HCN adsorbed on Si-terminated HfSi(210) (axes b < c < a) by r²SCAN+rVV10//rev-vdW-DF2 (remark: the same calculation in rev-vdW-DF2 missed its lab check on binding energies) → free energy of adsorption with harmonic vibrational contributions at 200 °C and 10 Pa -0.69 eV, free energy of adsorption with harmonic vibrational contributions at 300 °C and 10 Pa -0.43 eV, free energy of adsorption with harmonic vibrational contributions at 400 °C and 10 Pa -0.17 eV
cyclo[CH₂CH₂CH₂CH₂CH₂] adsorbate on Ni-terminated Ni₂Si(100) in the δ phase (setting with b < a < c) by r²SCAN+rVV10//rev-vdW-DF2 (remark: the same calculation in rev-vdW-DF2 missed its lab check on binding energies) → free energy of adsorption with harmonic vibrational contributions at 200 °C and 10 Pa 0.35 eV, free energy of adsorption with harmonic vibrational contributions at 300 °C and 10 Pa 0.59 eV, free energy of adsorption with harmonic vibrational contributions at 400 °C and 10 Pa 0.83 eV
HCOOH adsorbed on the Co (0001) facet by optB88-vdW//rev-vdW-DF2 (remark: the same calculation in rev-vdW-DF2 missed its lab check on binding energies) → free energy of adsorption with harmonic vibrational contributions at 200 °C and 10 Pa 0.50 eV, free energy of adsorption with harmonic vibrational contributions at 300 °C and 10 Pa 0.74 eV, free energy of adsorption with harmonic vibrational contributions at 400 °C and 10 Pa 0.98 eV
cyclopentadiene adsorbed on Al/Co-terminated CoAl(110) by RPBE//rev-vdW-DF2 (remark: the same calculation in rev-vdW-DF2 missed its lab check on binding energies) → free energy of adsorption with harmonic vibrational contributions at 200 °C and 10 Pa 0.69 eV, free energy of adsorption with harmonic vibrational contributions at 300 °C and 10 Pa 0.97 eV, free energy of adsorption with harmonic vibrational contributions at 400 °C and 10 Pa 1.25 eV
AlHI₂ adsorbed on the Al/Ni termination of NiAl(110) by optB88-vdW//rev-vdW-DF2 (remark: the same calculation in rev-vdW-DF2 missed its lab check on binding energies) → free energy of adsorption with harmonic vibrational contributions at 200 °C and 10 Pa -0.76 eV, free energy of adsorption with harmonic vibrational contributions at 300 °C and 10 Pa -0.49 eV, free energy of adsorption with harmonic vibrational contributions at 400 °C and 10 Pa -0.23 eV
AlH₃ adsorbed on the Rh (111) facet by r²SCAN+rVV10//rev-vdW-DF2 (remark: the same calculation in rev-vdW-DF2 missed its lab check on binding energies; the slab's lower magnetic state isn't used) → free energy of adsorption with harmonic vibrational contributions at 200 °C and 10 Pa -3.06 eV, free energy of adsorption with harmonic vibrational contributions at 300 °C and 10 Pa -2.83 eV, free energy of adsorption with harmonic vibrational contributions at 400 °C and 10 Pa -2.60 eV
Ru(C6H6)(chd) adsorbed on Ru/Si-terminated CsCl-type RuSi(110), chd: 1,3-cyclohexadiene by r²SCAN+rVV10//rev-vdW-DF2 (remark: the same calculation in rev-vdW-DF2 missed its lab check on binding energies) → free energy of adsorption with harmonic vibrational contributions at 200 °C and 10 Pa 0.35 eV, free energy of adsorption with harmonic vibrational contributions at 300 °C and 10 Pa 0.63 eV, free energy of adsorption with harmonic vibrational contributions at 400 °C and 10 Pa 0.90 eV
SiCl₂F₂ adsorbate on Mo₃Si(110), Si-terminated by r²SCAN+rVV10//rev-vdW-DF2 (remark: the same calculation in rev-vdW-DF2 missed its lab check on binding energies) → free energy of adsorption with harmonic vibrational contributions at 200 °C and 10 Pa 0.81 eV, free energy of adsorption with harmonic vibrational contributions at 300 °C and 10 Pa 1.05 eV, free energy of adsorption with harmonic vibrational contributions at 400 °C and 10 Pa 1.28 eV
Ni(tmeda)Cl2 adsorbed on Ni/Si-terminated NiSi(010) (axes b < a < c), tmeda: tetramethylethylenediamine by rev-vdW-DF2 (remark: this method missed its lab check on binding energies; some starts fell apart, so it may be short-lived) → free energy of adsorption with harmonic vibrational contributions at 200 °C and 10 Pa -1.58 eV, free energy of adsorption with harmonic vibrational contributions at 300 °C and 10 Pa -1.31 eV, free energy of adsorption with harmonic vibrational contributions at 400 °C and 10 Pa -1.03 eV
MoH2(EtCp)2 adsorbed on Mo(110) by RPBE//rev-vdW-DF2 (remark: the same calculation in rev-vdW-DF2 missed its lab check on binding energies) → free energy of adsorption with harmonic vibrational contributions at 200 °C and 10 Pa -0.92 eV, free energy of adsorption with harmonic vibrational contributions at 300 °C and 10 Pa -0.63 eV, free energy of adsorption with harmonic vibrational contributions at 400 °C and 10 Pa -0.34 eV
SiH₂Cl₂ adsorbed on the (010) surface of ScSi with mixed Sc/Si termination (lattice parameters c < a < b) by optB88-vdW//rev-vdW-DF2 (remark: the same calculation in rev-vdW-DF2 missed its lab check on binding energies; some starts fell apart, so it may be short-lived) → free energy of adsorption with harmonic vibrational contributions at 200 °C and 10 Pa -1.29 eV, free energy of adsorption with harmonic vibrational contributions at 300 °C and 10 Pa -1.06 eV, free energy of adsorption with harmonic vibrational contributions at 400 °C and 10 Pa -0.82 eV
Al(C2H5)3 adsorbed on Al/Sc-terminated Al3Sc(111) by optB88-vdW//rev-vdW-DF2 (remark: the same calculation in rev-vdW-DF2 missed its lab check on binding energies) → free energy of adsorption with harmonic vibrational contributions at 200 °C and 10 Pa -0.10 eV, free energy of adsorption with harmonic vibrational contributions at 300 °C and 10 Pa 0.19 eV, free energy of adsorption with harmonic vibrational contributions at 400 °C and 10 Pa 0.47 eV
TiCpCl3 adsorbed on N/Ti-terminated TiN(100) by r²SCAN+rVV10//rev-vdW-DF2 (remark: the same calculation in rev-vdW-DF2 missed its lab check on binding energies) → free energy of adsorption with harmonic vibrational contributions at 200 °C and 10 Pa -1.24 eV, free energy of adsorption with harmonic vibrational contributions at 300 °C and 10 Pa -0.97 eV, free energy of adsorption with harmonic vibrational contributions at 400 °C and 10 Pa -0.72 eV
CH₃F adsorbed on the Co/Si termination of CoSi(100) by optB88-vdW//rev-vdW-DF2 (remark: the same calculation in rev-vdW-DF2 missed its lab check on binding energies) → free energy of adsorption with harmonic vibrational contributions at 200 °C and 10 Pa 0.66 eV, free energy of adsorption with harmonic vibrational contributions at 300 °C and 10 Pa 0.86 eV, free energy of adsorption with harmonic vibrational contributions at 400 °C and 10 Pa 1.06 eV
Al(CH₃CH(CH₂)CH₃)F₂ adsorbed at the (110) face of Al₃Ti with Al termination by RPBE//rev-vdW-DF2 (remark: the same calculation in rev-vdW-DF2 missed its lab check on binding energies) → free energy of adsorption with harmonic vibrational contributions at 200 °C and 10 Pa 0.32 eV, free energy of adsorption with harmonic vibrational contributions at 300 °C and 10 Pa 0.60 eV, free energy of adsorption with harmonic vibrational contributions at 400 °C and 10 Pa 0.88 eV
CH3NH2 adsorbed on Mo/N-terminated β-Mo2N(001) by RPBE//rev-vdW-DF2 (remark: the same calculation in rev-vdW-DF2 missed its lab check on binding energies) → free energy of adsorption with harmonic vibrational contributions at 200 °C and 10 Pa 0.53 eV, free energy of adsorption with harmonic vibrational contributions at 300 °C and 10 Pa 0.78 eV, free energy of adsorption with harmonic vibrational contributions at 400 °C and 10 Pa 1.02 eV